With vdW-DF, we obtain for the (101) Au₅Zn₄Ge surface in P4/mmm (film thickness 9.4 Å) a density of states N(E) averaged over approximately EF ± 0.2 eV of 0.348 states/eV per atom. Calculations on P-site As (next to 3 B and 1 Ga) in GaB₂P₂Sb in P3m1 (1 of 8 replaced) with M08-HX yield a calculated maximum bandgap in the neighbourhood of the Fermi energy of 2.760 eV and a calculated E_LUMO − E_HOMO of 2.760 eV. Calculations on the (100) ordered In₂S₁.₅Se₁.₅ surface in C2 (film thickness 9.8 Å) with DFT-HSE06 yield an electron affinity (EA) of 4.77 eV. With rVV10, we obtain for Bi substituting for Zn in ZnBr2 in P42/nmc (1 in 8) a M_tot per cell of 1 μ_B and a maximum site-projected spin moment of 0.404 μ_B. Calculations on La₂RuCo₃ in P6₃/mmc with DFT-PBEsol yield a V/N of 16.0 Å^3/atom. Calculations on Ti₅W in Cmmm with WC yield a density of states N(E) averaged over approximately EF ± 0.4 eV of 1.480 states/eV per atom. Calculations on Pb-site Sn in Sr₄PbO₅ in I4 (1 of 4 replaced) with DFT-r2SCAN yield a unit cell dimension a of 8.123 Å, a length of lattice vector c of 5.232 Å, a mean dopant–nearest-neighbour distance of 2.028 Å and an atomic volume change ΔΩ/Ω0 of -0.390 %. With HSE12, we obtain for the (10-10) surface of Ir2B3 in P63/mmc (10.7 Å film) a calculated E_gap of 0.00 eV.